## ordered AlP0.5Sb0.5(010) [Cm], 10.4-Å-thick slab
PBE results
surface energy per unit area: 0.60 J/m2